formula	symmetry	functional	volume per atom [Å³/atom]
NaZnP	P4/nmm	optB86b-vdW	18.6